Simulation summary

When a (10-10) slab of intermetallic Ca3Pt2In3 [P-62m] (19.1-Å-thick slab) is calculated with r2SCAN+SOC (remark: doubtful), the density of states within about 0.2 eV of the Fermi level is 0.547 states/eV per atom.

We ran rMS-RPBEl on intermetallic VPt4Pd2 [C2/m] and found that its density of states within about 0.2 eV of the Fermi level is 0.967 states/eV per atom.

We ran HSE06 on a (1 0 0) slab of intermetallic Fe2PtNi [I-4m2] (5.5-Å-thick slab) and found that its density of states within about 0.2 eV of the Fermi level is 0.229 states/eV per atom, its spin polarisation near the Fermi level is 0.19 % and its largest spin moment on one atom is 3.432 μB.

We ran PBEsol on the (100) surface of Mg4PdAl [I422] (16.8 Å film) and found that its density of states within about 0.2 eV of the Fermi level is 0.445 states/eV per atom.

When a (1 0 0) slab of MnVSb2O8 [Cmmm] (9.7-Å-thick slab) is calculated with PBEsol, the density of states within about 0.2 eV of the Fermi level is 0.215 states/eV per atom, the spin polarisation near the Fermi level is 53.27 % and the largest spin moment on one atom is 2.882 μB.

We ran LDA on the (100) surface of PdAu6In2 [C2/m] (8.9 Å film) (remark: doubtful) and found that its density of states within about 0.2 eV of the Fermi level is 0.287 states/eV per atom.

When Cs4PtO4 (cesium platinum oxide) [C2/m] is calculated with SG4, the density of states within about 0.2 eV of the Fermi level is 1.298 states/eV per atom.

We ran WC on a (0 0 1) slab of ScGe (scandium germanide) [Pnma] (10.8-Å-thick slab) and found that its density of states within about 0.2 eV of the Fermi level is 0.773 states/eV per atom.

We ran PBEsol on a (1 1 0) slab of intermetallic Rh5CuAl4 [P4/mmm] (4.2-Å-thick slab) and found that its density of states within about 0.2 eV of the Fermi level is 0.680 states/eV per atom.

When a (0 0 1) slab of intermetallic MnIr2Ni6 [P-1] (10.8-Å-thick slab) is calculated with HSE06 (remark: not the ground state), the density of states within about 0.2 eV of the Fermi level is 0.315 states/eV per atom, the spin polarisation near the Fermi level is -1.85 % and the largest spin moment on one atom is 3.868 μB.

When intermetallic VIr2Zn [P4/mmm] is calculated with r2SCAN, the density of states within about 0.2 eV of the Fermi level is 0.721 states/eV per atom and the mean Fermi velocity is 5.060 10⁵ m/s.

When a (0 0 1) slab of intermetallic NiPt [I41/amd] (9.5-Å-thick slab) is calculated with LDA, the density of states within about 0.2 eV of the Fermi level is 1.869 states/eV per atom, the spin polarisation near the Fermi level is -31.24 %, the largest spin moment on one atom is 0.672 μB, the magnetocrystalline anisotropy (positive for an easy axis) is -0.656 meV/atom, the magnetocrystalline anisotropy per area of the film (positive for an easy axis) is -7.870 mJ/m² and the orbital moment of the most magnetic element is 0.009 μB.

We ran TM on a two-dimensional (2D) nanosheet of TiSnSe4 (titanium tin selenide) [C2/m] (2L) and found that its density of states within about 0.2 eV of the Fermi level is 0.229 states/eV per atom.

We ran r2SCAN+SOC on a (11-20) slab of CuGePSe [R3m] (13.4-Å-thick slab) and found that its density of states within about 0.2 eV of the Fermi level is 0.127 states/eV per atom.

We ran HSEsol+SOC on a (001)-oriented film of intermetallic Ba3Pd3Cu (roughly 15 angstroms thick, using the ordered phase's crystallographic axes) and found that its density of states within about 0.2 eV of the Fermi level is 0.275 states/eV per atom.

We ran HSE06 on a (1 0 1) slab of ThCr2Si2-type SrRh2As2 (19.1-Å-thick slab) and found that its density of states within about 0.2 eV of the Fermi level is 0.308 states/eV per atom.

We ran r2SCAN+SOC on a (1 0 0) slab of intermetallic RhCu5 [Cmmm] (5.5-Å-thick slab) and found that its density of states within about 0.2 eV of the Fermi level is 0.742 states/eV per atom.

When intermetallic Mn2Pt6Ni [Fmmm] is calculated with LDA (remark: not the ground state), the density of states within about 0.2 eV of the Fermi level is 0.972 states/eV per atom, the spin polarisation near the Fermi level is 44.56 % and the largest spin moment on one atom is 3.137 μB.

We ran HSE12s on intermetallic Sr3Al2Sn2 [Immm] and found that its density of states within about 0.2 eV of the Fermi level is 0.258 states/eV per atom.

We ran PBEsol on a (1 0 1) slab of intermetallic CaNi4Sn2 [I4/mcm] (8.1-Å-thick slab) and found that its density of states within about 0.2 eV of the Fermi level is 0.729 states/eV per atom.

When a (0001) slab of intermetallic Mg3Ag2Ga4Al2 [P-3m1] (12.2-Å-thick slab) is calculated with HSE06, the density of states within about 0.2 eV of the Fermi level is 0.253 states/eV per atom.

When a (010)-oriented film of intermetallic MgZrNi2 (ca. 10 Å thick, in the ordered crystal's own setting, outermost Mg sites occupied by Cd) is calculated with HSE06, the density of states within about 0.2 eV of the Fermi level is 0.553 states/eV per atom.

We ran PBEsol on a (1 1 0) slab of intermetallic Mg2ScZn [P4mm] (13.3-Å-thick slab) and found that its density of states within about 0.2 eV of the Fermi level is 0.811 states/eV per atom.

We ran HSE06 on a (1 1 0) slab of intermetallic VMo3 [Fm-3m] (4.4-Å-thick slab) and found that its density of states within about 0.2 eV of the Fermi level is 0.870 states/eV per atom.